Calculated properties

Within a mean-field microkinetic model on rev-vdW-DF2 (worse than guessing on published processes), thermal ALD of Ni2Al3 on Al-terminated Ni2Al3(10-11) using Ni(CH2CHCH2)2, AlCl3 and H2 in sequence (doses: 10 Pa for 2 s then 100 Pa for 10 s then 100 Pa for 10 s, with 5 s purges) (remark: this model missed its lab check; growth from the precursor alone may be false; the precursor already loosens a ligand as it lands; the model has no sink for the precursor's carbon, so any that stays limits growth; saturation is unsure, as dense layers rebuild the surface; self-limited growth, off the film's composition, with solid C favoured) is found to have a net Al growth per cycle (400 °C) of 0.054 atoms/nm² and a net Ni growth per cycle (400 °C) of 1.1 atoms/nm².

Within a mean-field microkinetic model on RPBE//rev-vdW-DF2 (worse than guessing on published processes), thermal ALD of CuAl2 on Al/Cu-terminated θ-CuAl2(101) from [CuCl]3, then AlI3, then H2 (doses: 10 Pa for 2 s then 100 Pa for 10 s then 100 Pa for 10 s, with 5 s purges) (remark: this model missed its lab check; growth may be false or begin too cold, as the functionals may put it too far downhill; growth from the precursor alone may be false; saturation is unsure, as dense layers rebuild the surface; self-limited growth, off the film's composition) is found to have a net Al growth per cycle (200 °C) of 0.00 atoms/nm², a net Cu growth per cycle (200 °C) of 0.19 atoms/nm², a net Al growth per cycle (300 °C) of 0.00 atoms/nm² and a net Cu growth per cycle (300 °C) of 2.3 atoms/nm².

thermal ALD of IrAl on Al/Ir-terminated IrAl(110) from Ir(C2H4)2Cp, then AlCl3, then H2 (doses: 10 Pa for 2 s then 100 Pa for 10 s then 100 Pa for 10 s, with 5 s purges) was studied in a mean-field microkinetic model on rev-vdW-DF2 (worse than guessing on published processes) (remark: this model missed its lab check; the model has no sink for the precursor's carbon, so any that stays limits growth; self-limited growth, off the film's composition), where its net Al growth per cycle (100 °C) equals -0.033 atoms/nm².

Within a mean-field microkinetic model on RPBE//rev-vdW-DF2 (worse than guessing on published processes), thermal ALD of CoAl on Al/Co-terminated CoAl(110) from Co(tmeda)Cl2, then Al(CH3)3 (doses: 10 Pa for 2 s then 100 Pa for 10 s, with 5 s purges, tmeda: tetramethylethylenediamine) (remark: this model missed its lab check; the model has no sink for the precursor's carbon, so any that stays limits growth; no growth of CoAl, with solid C favoured; that may be false, as this functional puts deposition too far uphill) is found to have a net Al growth per cycle (100 °C) of 0.00 atoms/nm² and a net Co growth per cycle (100 °C) of 0.00 atoms/nm².

thermal ALD of RhAl on Al/Rh-terminated RhAl(110) from [RhCl(PF3)2]2, then Al(CH3)2Cl, then H2 (doses: 10 Pa for 2 s then 100 Pa for 10 s then 100 Pa for 10 s, with 5 s purges) was studied in a mean-field microkinetic model on optB88-vdW//rev-vdW-DF2 (worse than guessing on published processes) (remark: this model missed its lab check; growth from the precursor alone may be false; self-limited growth, off the film's composition, with solid Rh2P favoured), where its net Al growth per cycle (200 °C) equals 1.2 atoms/nm².

Within a mean-field microkinetic model on rev-vdW-DF2 (worse than guessing on published processes), the Ni(iPr-amd)2/purge/Al(CH3)3/purge thermal ALD process for NiAl on NiAl(100) (Al termination) (doses: 10 Pa for 2 s then 100 Pa for 10 s, with 5 s purges, iPr-amd: N,N'-diisopropylacetamidinate) (remark: this model missed its lab check; the model has no sink for the precursor's carbon, so any that stays limits growth; the cycles deposit an excess of the co-reactant's metal, with solid C favoured; the co-reactant alone keeps depositing its own metal) is found to have a net Al growth per cycle (400 °C) of 3.6 atoms/nm² and a net Ni growth per cycle (400 °C) of 0.00 atoms/nm².

thermal ALD of CuAl on Al/Cu-terminated η2-CuAl(001) (axes b < c < a) from Cu(P(CH3)3)Cp, then Al(CH3)2Cl, then H2 (doses: 10 Pa for 2 s then 100 Pa for 10 s then 100 Pa for 10 s, with 5 s purges) was studied in a mean-field microkinetic model on RPBE//rev-vdW-DF2 (worse than guessing on published processes) (remark: this model missed its lab check; the precursor already loosens a ligand as it lands; the model has no sink for the precursor's carbon, so any that stays limits growth; saturation is unsure, as dense layers rebuild the surface; self-limited growth, off the film's composition, with solid C favoured; the amount may depend on the film's assumed reach), where its net Al growth per cycle (300 °C) equals 1.2 atoms/nm² and its net Cu growth per cycle (300 °C) equals 2.6 atoms/nm².

Within a mean-field microkinetic model on optB88-vdW//rev-vdW-DF2 (worse than guessing on published processes), thermal ALD of ZrAl3 on Al-terminated D0_23-ZrAl3(110) using ZrCl4 and Al(CH3)3 dosed in that order (doses: 10 Pa for 2 s then 100 Pa for 10 s, with 5 s purges) (remark: this model missed its lab check; saturation is unsure, as dense layers rebuild the surface; no growth of ZrAl3; that may be false, as this functional puts deposition too far uphill) is found to have a net Al growth per cycle (100 °C) of 0.00 atoms/nm² and a net Zr growth per cycle (100 °C) of 0.00 atoms/nm².